Task: estimate the LDA result for a parallel bilayer of boron phosphide on MoS2 in AbA Ab stacking (sites labeled bottom to top, uppercase for anions and lowercase for cations, strained to the same lattice parameter) (remark: not checked against measurements).
Answer: energy relative to AbA Bc stacking 40.55 meV per unit cell, interlayer spacing between the facing atomic planes 3.491 Å and electrostatic potential step (vacuum above minus below) 129.9 mV